Calculated properties

hexagonal molybdenum phosphide, (11-20) surface, film 14.6 angstroms in thickness
functional: DFT (PBEsol)
remark: doubtful: it includes the strain energy of another functional's geometry
surface energy: 2.70 J/m2

rock-salt InN (Fm-3m), (110) surface, 9.8 Å film
functional: DFT (PBEsol)
surface energy: 1.65 J/m2